With DFT-r2SCAN, we obtain for Zr2Nb3Ru (space group P63/mmc, #194) an absorptive part of the interband relative permittivity at 3 eV of 21 and an absorptive part of the interband relative permittivity at 5 eV of 13.